2H-barium cobaltite by r2SCAN+U → enthalpy of formation -2.0 eV per atom
DyNiSi2 [Cmcm] by r²SCAN → enthalpy of formation -0.9 eV per atom
hexagonal MoRu3 [P-6m2], Ne_i by r²SCAN → E_bind (single Ne interstitial) -8.41 eV, ΔV_rel(Ne_i) 16.4 Å3, M_tot(host cell + one Ne atom) − M_tot(host cell) 0.00 μ_B
orthorhombic Hf3Zn11 [Immm] by r²SCAN → total magnetic moment per atom 0.0 μ_B/atom
rhombohedral Rb4SnCl6 [R-3c] by a search for hops corrected in HSE06 (with a learned potential, which alone relaxed some or all structures) → Cl vacancy migration barrier along the lowest-energy path (HSE06) 0.179 eV
thortveitite-type thulium disilicate by HSE → theoretical density 6.07 g/cc, E_compound − E_competing phases -24 meV/atom; vs measured: density = 5.82 g/cm³ (type C (monoclinic), powder, 293 K, pycnometer)
Ti2C [R-3m] by r²SCAN → enthalpy of formation -0.7 eV per atom
CdAs2O6 [P-31m] by HSE → calculated energy band gap 4.2 eV
orthorhombic La11LuGa20O48(010) surface [F222] by r²SCAN → specific surface energy 1.4 J/m²
ScIn3S6 [R3] by G0W0@r2SCAN (with r2SCAN's spin-orbit coupling added) → calculated direct QP gap minus fundamental QP gap (G_0W_0, SOC included) 0.13 eV
cubic Hf4BN3 [Pm-3m], dilute Zr impurity by r²SCAN → enthalpy of solution of Zr -0.54 eV, solution enthalpy ΔH_sol of Zr at the solid solubility limit 0.01 eV, ΔV per Zr atom 1.1 Å3
Ba16Mn7GaO32 [C2/m] by r2SCAN+U (remark: the magnetic order is undecided) → highest magnetic moment on any atom 2.63 μ_B, magnetisation μ0M 0.04 T, abs(P(EF)) 13 %, min(E_non-FM) − EFM -17 meV per magnetic atom
tetragonal SiS2 [I-42d] by HSE → calculated smallest direct band-gap energy Eg,dir 4.33 eV
tetragonal Zn8Ge3Si4CP16(101) surface [I-4] by r²SCAN (remark: may be polar) → specific surface energy 1.0 J/m²
monoclinic Zr2TaC2 [C2/m] by r²SCAN → bulk modulus K 190 GPa
tetragonal Li4WO5 [I4] by HSE → mean atomic volume 9 Å³ per atom
monoclinic nickel pyrovanadate(010) surface [P2_1/c] by r2SCAN+U → ΔE_ads(H2O) at a metal/metalloid cation site -1.11 eV, ΔE_ads(CO) at a metal/metalloid cation site -0.63 eV, relative energy of adsorption ΔEad(CO) − ΔEad(H2O) at a surface metal or metalloid ion 0.48 eV
Ga3W(NO2)4(NO3)16 [P1], (10-1) surface by r2SCAN+rVV10 (remark: perhaps lowered by a distortion) → specific surface energy 0.2 J/m²
FeNi [I41/amd] by r²SCAN → theoretical density 8.44 g/cc, E_compound − E_competing phases 47 meV/atom, cohesion energy 4.72 eV per atom, total DOS at the Fermi energy 0.83 per eV per atom; vs measured: FeNi (tetrataenite, P4/mmm): density = 8.28 g/cm³
chalcopyrite InGaSb2 by r²SCAN → total magnetic moment per atom 0.0 μ_B/atom
Er2MgS4 [Fd-3m] by HSE (remark: 4f levels left out) → calculated energy band gap 2.8 eV; vs measured: Er2MgS4 (monoclinic): band gap = 2.38 eV (single crystal)
HgTe [P3221] by r2SCAN+rVV10 → enthalpy of formation -0.2 eV per atom; vs measured: HgTe (cubic, F-43m): formation enthalpy = -32.2 kJ/mol (298 K)
BaLa2In2O7 [P42/mnm] by HSE → calculated smallest direct band-gap energy Eg,dir 4.09 eV, calculated band gap with SOC 4.08 eV
rhombohedral MgVO3 [R-3] by HSE → calculated smallest direct band-gap energy Eg,dir 3.16 eV, theoretical density 4.11 g/cc, E_compound − E_competing phases 68 meV/atom